{"formula": "an extra Co atom in amorphous Ge2As3Se5", "case": "Fermi level at mid-gap", "xc": "PBEsol on r²SCAN geometries", "remark": "not checked against measurements; a learned potential made the glass; the guest binds to a flaw of the glass in some cells", "most stable charge state [e]": 0.00}
{"formula": "single interstitial La atom in a-Nb₂O₅", "case": "EF = (E_VBM + E_CBM)/2", "xc": "HSE06 on r²SCAN geometries", "remark": "not checked against measurements; a learned potential made the glass", "most stable charge state [e]": 3}
{"formula": "InP (indium phosphide)", "sg": "F-43m, #216", "case": "Al on In's site at the In core of the 90° Shockley partial, Burgers vector 1/6⟨112⟩, line along ⟨110⟩, glide plane (111), core structure: glide set, with the double-period reconstruction, one defect per 16.7 Å of line", "xc": "HSE06 on r²SCAN geometries", "remark": "not checked against measurements", "most stable charge state (at the core, Fermi level 64% of the way up the gap) [e]": 0.00, "most stable charge state (in the bulk, Fermi level 64% of the way up the gap) [e]": 0.00}
{"formula": "SiC", "sg": "P63mc", "case": "interstitial N at the threading edge (a-type) dislocation, 4H polytype, Burgers vector 1/3⟨11-20⟩, line along [0001], glide plane (1-100), lowest core structure found, one defect per 10.1 Å of line", "xc": "HSE06 on r²SCAN geometries", "remark": "not checked against measurements", "most stable charge state (at the core, Fermi level at mid-gap) [e]": 0.00, "most stable charge state (in the bulk, Fermi level at mid-gap) [e]": 0.00, "transition level above the bulk valence band (0/-1, at the core) [eV]": 1.78, "transition level above the bulk valence band (+3/+1, in the bulk) [eV]": 0.56, "transition level above the bulk valence band (+1/0, in the bulk) [eV]": 0.92, "transition level above the bulk valence band (0/-1, in the bulk) [eV]": 2.06}
{"formula": "additional Ir atom in phosphosilicate glass (PSG) containing one P atom for every eight Si atoms", "case": "EF = (E_VBM + E_CBM)/2", "xc": "r²SCAN+rVV10 on r²SCAN geometries", "remark": "not checked against measurements; the glass is a bond-switching model", "most stable charge state [e]": 0.00}
{"formula": "single interstitial Ni atom in a-Zr₂Al₂O₇", "case": "EF = (E_VBM + E_CBM)/2", "xc": "r2SCAN", "remark": "not checked against measurements; a learned potential made the glass", "most stable charge state [e]": 2}
{"formula": "Si", "sg": "Fd-3m", "case": "interstitial V at the Lomer edge dislocation, Burgers vector 1/2⟨110⟩, line along ⟨110⟩, glide plane (001), core structure: 5/7 ring, one defect per 15.4 Å of line", "xc": "HSE06 on r²SCAN geometries", "remark": "not checked against measurements; the crystal between the cell's cores is strongly sheared", "most stable charge state (at the core, Fermi level at mid-gap) [e]": 0.00, "most stable charge state (in the bulk, Fermi level at mid-gap) [e]": 1, "transition level above the bulk valence band (+2/0, at the core) [eV]": 0.51, "transition level above the bulk valence band (+2/+1, in the bulk) [eV]": 0.44, "transition level above the bulk valence band (+1/0, in the bulk) [eV]": 1.00}
{"formula": "amorphous SiO₂ with one OH group to six Si, containing one interstitial Rh atom", "case": "EF = (E_VBM + E_CBM)/2", "xc": "PBEsol on r²SCAN geometries", "remark": "not checked against measurements; the glass is a bond-switching model", "most stable charge state [e]": 0.00}
{"formula": "an extra Ir atom in amorphous SrTiO3", "case": "Fermi level at mid-gap", "xc": "PBEsol on r²SCAN geometries", "remark": "not checked against measurements; a learned potential made the glass", "most stable charge state [e]": 1}
{"formula": "single interstitial W atom in a-In₂O₃", "case": "EF = (E_VBM + E_CBM)/2", "xc": "HSE06 on r²SCAN geometries", "remark": "not checked against measurements; a learned potential made the glass; the cell was lower at charge +4 and +5, which isn't counted", "most stable charge state [e]": 6}
{"formula": "single interstitial Ta atom in a-Si₃N₄", "case": "EF = (E_VBM + E_CBM)/2", "xc": "r²SCAN+rVV10 on r²SCAN geometries", "remark": "not checked against measurements; a learned potential made the glass; the guest binds to a flaw of the glass in some cells", "most stable charge state [e]": 1}
{"formula": "single interstitial Ag atom in a-La₂O₃", "case": "EF = (E_VBM + E_CBM)/2", "xc": "r²SCAN+rVV10 on r²SCAN geometries", "remark": "not checked against measurements; a learned potential made the glass", "most stable charge state [e]": 1}
{"formula": "added Co atom in borophosphosilicate glass, 3 B + 2 P per 14 Si", "case": "EF = (E_VBM + E_CBM)/2", "xc": "DD-PBE0 on r²SCAN geometries", "remark": "not checked against measurements; the glass is a bond-switching model", "most stable charge state [e]": 2}
{"formula": "single interstitial Co atom in a-Zn₂SiO₄", "case": "EF = (E_VBM + E_CBM)/2", "xc": "r²SCAN+rVV10 on r²SCAN geometries", "remark": "not checked against measurements; a learned potential made the glass", "most stable charge state [e]": 2}
{"formula": "one extra Ir atom in organosilicate glass (SiCOH) with a 1:1 methyl:Si ratio", "case": "EF = (E_VBM + E_CBM)/2", "xc": "HSE06 on r²SCAN geometries", "remark": "not checked against measurements; the glass is a bond-switching model", "most stable charge state [e]": 0.00}
{"formula": "H-free amorphous silicon oxycarbide (9% C) with one extra Ir atom", "case": "EF = (E_VBM + E_CBM)/2", "xc": "r²SCAN+rVV10 on r²SCAN geometries", "remark": "not checked against measurements; the glass is a bond-switching model", "most stable charge state [e]": 0.00}
{"formula": "single interstitial Ge atom in a-Si₂N₂O", "case": "EF = (E_VBM + E_CBM)/2", "xc": "PBEsol on r²SCAN geometries", "remark": "not checked against measurements; a learned potential made the glass; no lower charge was tried; the guest binds to a flaw of the glass in some cells", "most stable charge state [e]": 0.00}
{"formula": "added Pb atom in a-SiN:H (H content 20 at.%)", "case": "EF = (E_VBM + E_CBM)/2", "xc": "PBEsol on r²SCAN geometries", "remark": "not checked against measurements; the glass is a bond-switching model; no lower charge was tried; the guest binds to a flaw of the glass in some cells", "most stable charge state [e]": 0.00}
{"formula": "single interstitial Pt atom in a-InGaZnO₄", "case": "EF = (E_VBM + E_CBM)/2", "xc": "r²SCAN+rVV10 on r²SCAN geometries", "remark": "not checked against measurements; a learned potential made the glass", "most stable charge state [e]": 2}
{"formula": "an extra Ru atom in amorphous WO3", "case": "Fermi level at mid-gap", "xc": "PBEsol on r²SCAN geometries", "remark": "not checked against measurements; a learned potential made the glass", "most stable charge state [e]": 4}
{"formula": "GaAs (gallium arsenide)", "sg": "F-43m, #216", "case": "Ge on As's site at the perfect screw dislocation, Burgers vector 1/2⟨110⟩, line along ⟨110⟩, core structure: glide set, reconstructed with a double period, one defect per 16.0 Å of line", "xc": "HSE06 on r²SCAN geometries", "remark": "not checked against measurements", "most stable charge state (at the core, Fermi level at mid-gap) [e]": -1, "most stable charge state (in the bulk, Fermi level at mid-gap) [e]": -1, "transition level above the bulk valence band (+1/-1, at the core) [eV]": 0.45}
{"formula": "interstitial Ca solute atom in amorphous Si:H with c_H = 10 at.%", "case": "EF = (E_VBM + E_CBM)/2", "xc": "r²SCAN+rVV10 on r²SCAN geometries", "remark": "not checked against measurements; a learned potential made the glass; no lower charge was tried", "most stable charge state [e]": 0.00}
{"formula": "single interstitial Mo atom in a-Na₂Si₂O₅", "case": "EF = (E_VBM + E_CBM)/2", "xc": "DD-PBE0 on r²SCAN geometries", "remark": "not checked against measurements; a learned potential made the glass; a higher charge may be more stable", "most stable charge state [e]": 2}
{"formula": "AlN (aluminum nitride)", "sg": "P6₃mc, #186", "case": "interstitial Mg at the perfect basal screw dislocation, Burgers vector 1/3⟨11-20⟩, line along ⟨11-20⟩, core structure: shuffle set, in the middle of a six-membered ring, one defect per 12.4 Å of line", "xc": "HSE06 on r²SCAN geometries", "remark": "not checked against measurements", "most stable charge state (at the core, Fermi level at mid-gap) [e]": 1, "most stable charge state (in the bulk, Fermi level at mid-gap) [e]": 2, "transition level above the bulk valence band (+2/+1, at the core) [eV]": 2.30, "transition level above the bulk valence band (+1/0, at the core) [eV]": 2.93, "transition level above the bulk valence band (0/-1, at the core) [eV]": 4.95, "transition level above the bulk valence band (-1/-2, at the core) [eV]": 5.11}